r2SCAN meta-GGA run on trigonal PdNi3In6(11-20) surface (P3m1, #156), 6.6 Å thick film finished: specific surface energy = 1.02 J m-2
r2SCAN meta-GGA run on Hf5Co4Pd (P4/mmm), (110) surface, 8.8 Å film finished: specific surface energy = 2.01 J m-2
HISS run on SrPt2Zn4 (P42/mnm), (100) surface, 11.5 Å film (remark: doubtful: it includes the strain energy of another functional's geometry) finished: specific surface energy = 1.35 J m-2
HSE06 hybrid DFT run on tetragonal CaHfIr(1 0 0) surface (P4/nmm, #129), 4.5 Å thick film (remark: doubtful: it includes the strain energy of another functional's geometry) finished: specific surface energy = 1.03 J m-2
PBEsol+U run on triclinic Y6NiBr10(0 0 1) surface (P-1, #2), 8.3 Å thick film (remark: doubtful: it includes the strain energy of another functional's geometry) finished: specific surface energy = 0.10 J m-2
MACE-MPA-0 (machine-learned potential) run on orthorhombic Pb5S3SeTe(1 0 0) surface (Imm2, #44), 8.5 Å thick film finished: specific surface energy = 0.20 J m-2
r2SCAN meta-GGA run on monoclinic Ru2CoNiGe4(0 1 0) surface (Cm, #8), 5.6 Å thick film finished: specific surface energy = 1.65 J m-2
DFT-LDA run on Y2RhAl4Ge2 (I4/mmm), (001) surface, 9.8 Å film (remark: doubtful: it includes the strain energy of another functional's geometry) finished: specific surface energy = 1.11 J m-2
PET-OMat-S (machine-learned potential) run on LaPt3Sb (I4mm), (100) surface, 8.3 Å film finished: specific surface energy = 0.73 J m-2
DFT-LDA run on cubic WMo(1 1 1) surface (Fd-3m, #227), 10.9 Å thick film (remark: doubtful: it includes the strain energy of another functional's geometry) finished: specific surface energy = 3.96 J m-2
GGA-PBEsol run on YBO2Se (Cmc21), (100) surface, 8.4 Å film finished: specific surface energy = 0.45 J m-2
r²SCAN+rVV10 run on inverse perovskite Ba3SiO(0 0 1) surface, 14.8 Å thick film finished: specific surface energy = 0.60 J m-2
MACE-MPA-0+D3(BJ) (machine-learned potential) run on monoclinic Ba2Ag2S2Se(0 0 1) surface (C2/m, #12), 5.9 Å thick film finished: specific surface energy = 0.46 J m-2
r²SCAN+rVV10 run on tetragonal ScAlN2(1 0 0) surface (P4/nmm, #129), 12.3 Å thick film finished: specific surface energy = 2.86 J m-2
HSEsol run on tetragonal potassium monouranate(0 0 1) surface (I4/mmm, #139), 13.2 Å thick film (remark: doubtful: it includes the strain energy of another functional's geometry) finished: specific surface energy = 0.20 J m-2
PET-OMat-S (machine-learned potential) run on tetragonal MgAu2Bi(1 1 0) surface (P4/mmm, #123), 12.1 Å thick film finished: specific surface energy = 0.52 J m-2
PET-OMAD-S (machine-learned potential) run on MgTaRuIr (F-43m), (110) surface, 11.0 Å film finished: specific surface energy = 2.35 J m-2
GGA-PBEsol run on tetragonal Fr2AgAuCl6(1 0 0) surface (I4/mmm, #139), 14.5 Å thick film finished: specific surface energy = 0.14 J m-2
GGA-PBEsol run on CoPt5Ni6 (Immm), (001) surface, 16.8 Å film finished: specific surface energy = 2.32 J m-2
GGA-PBEsol run on tetragonal Ta4MnSi(1 0 1) surface (P4/mcc, #124), 5.8 Å thick film finished: specific surface energy = 2.83 J m-2
optB88-vdW run on monoclinic CdZnSeTe(0 1 0) surface (Cc, #9), 12.9 Å thick film (remark: doubtful: it includes the strain energy of another functional's geometry) finished: specific surface energy = 0.43 J m-2
r2SCAN meta-GGA run on tetragonal ScAuAg(1 1 0) surface (I4mm, #107), 9.9 Å thick film finished: specific surface energy = 1.22 J m-2
PET-MAD-S 1.6 (machine-learned potential) run on Li2Ta3N5 (C2/m), (100) surface, 9.7 Å film finished: specific surface energy = 1.71 J m-2
MACE-MPA-0 (machine-learned potential) run on tetragonal Y5SiSe4(1 0 0) surface (I4/m, #87), 13.6 Å thick film finished: specific surface energy = 0.86 J m-2